SnS2, sheet, -1.2% biaxial strain in its plane by HSE06@PBE -> calculated E<sub>gap</sub> 2.41 eV
calcium carbide (P-1, no. 2) by LDA -> calculated E<sub>gap</sub> 1.12 eV
FeKSe<sub>3</sub> (R-3m, no. 166) by HSE06 -> calculated E<sub>gap</sub> 0.00 eV
CdPbSe<sub>4</sub>Sn<sub>2</sub> (Cmme, no. 67) by TM -> calculated E<sub>gap</sub> 0.00 eV
CdGeLi<sub>2</sub>Se<sub>2</sub>Te<sub>2</sub> (C2, no. 5) by HSE06 -> calculated E<sub>gap</sub> 2.03 eV
B<sub>2</sub>GaGeHf<sub>4</sub> (P-6m2, no. 187), in the unit cell of Hf<sub>4</sub>GaGeC<sub>2</sub> by LDA -> calculated E<sub>gap</sub> 0.00 eV
Ge<sub>6</sub>Te<sub>8</sub>Ti (R-3, no. 148) by HSE06 -> calculated E<sub>gap</sub> 1.03 eV
CsGaSe<sub>2</sub> (C2/c, no. 15) by HSE06 -> calculated E<sub>gap</sub> 3.52 eV